Calculated properties

* Ge5Si3C2 [Imm2], (010) surface, 7.3 Å film: HISS (remark: doubtful: it includes the strain energy of another functional's geometry) specific surface energy 1.19 J/m^2
* Zn3HgBe2S6(100) slab [C2], 11.1 Å slab: PET-MAD-S 1.6+D3(BJ) (machine-learned potential) specific surface energy 0.72 J/m^2
* Ir3W(111) slab [Pm-3m], 4.5 Å slab: DFT-HSE06 (remark: doubtful: it includes the strain energy of another functional's geometry) specific surface energy 2.60 J/m^2
* NiRhMo2(110) slab [Pmmm], 4.4 Å slab: DFT-r2SCAN specific surface energy 2.43 J/m^2